Calculated properties

MgHgTe<sub>2</sub> (P-4m2) by WC → volume per atom 34.3 Å³/atom
CsKLi<sub>2</sub>S<sub>2</sub> (P4mm), with the lattice vectors of CsKLi<sub>2</sub>Se<sub>2</sub> by HSE06 → calculated minimum vertical band gap 3.203 eV
ScCd<sub>2</sub>BiO<sub>6</sub> (R3), with the lattice vectors of ScZn<sub>2</sub>BiO<sub>6</sub> by DD-RSH-CAM → calculated minimum vertical band gap 4.480 eV
Heusler ScPd<sub>2</sub>In (Fm-3m) by BEEF-vdW → min. optical phonon freq. at Γ (imag. as negative) 91.82 1/cm
ZrV<sub>5</sub> (Cmmm) by AM05 → average DOS within approximately ±0.2 eV of the Fermi level 1.734 states/eV per atom
InGa2P3 (P3m1) by DD-PBE0 → calculated minimum vertical band gap 1.504 eV
In2TaAsO8 (Cmmm) by HISS → bulk modulus 222 GPa
Cs<sub>4</sub>Li<sub>4</sub>Te<sub>3</sub>Se (I4mm) by rMGGAC → calculated minimum vertical band gap 3.095 eV
MgSiO<sub>3</sub> (R-3), with the lattice vectors of MgGeO<sub>3</sub> by HSE06 → calculated minimum vertical band gap 6.538 eV [measured: unstrained MgSiO3 (enstatite, Pbca): band gap = 8.8 eV (300 K, normal-incidence specular reflectance)]
TiMo<sub>3</sub>S<sub>5</sub>Te<sub>3</sub> (P3m1) by SCAN (remark: doubtful: it includes the strain energy of another functional's geometry) → E<sub>f</sub> -0.75 eV per atom
TaRhNi4 (F-43m), -0.75% biaxial strain in the (001) plane by PBEsol → min. optical phonon freq. at Γ (imag. as negative) 112.8 1/cm
ZnHg<sub>4</sub>S<sub>2</sub>Te<sub>3</sub> (R3m) by PET-OMat-S (machine-learned potential) → c<sub>44</sub> 13.60 GPa, Poisson's ratio from the Hill-averaged bulk and shear moduli 0.327, speed of sound (longitudinal, polycrystalline) 2.949 km s⁻¹, polycrystalline transverse sound velocity 1.495 km s⁻¹, Debye temperature derived from elastic moduli 158.2 K
KTlS (P3m1) by MACE-MPA-0 (machine-learned potential) → volume per atom 33.2 Å³/atom
TiFe5 (Cmmm) by PET-OMat-S (machine-learned potential) → volume per atom 12.0 Å³/atom
InAl<sub>5</sub>As<sub>3</sub>Sb<sub>3</sub> (P3m1), under biaxial strain of -1.5% in the (11-20) plane by PBEsol → min. optical phonon freq. at Γ (imag. as negative) 31.14 1/cm
Ca2SSe (P4/mmm), +0.75% biaxial strain in the (001) plane by PET-OMat-S+D3(BJ) (machine-learned potential) → E<sub>strain</sub> 1.148 meV atom⁻¹, mean in-plane stress σ<sub>∥</sub> (positive = tensile) 1.003 GPa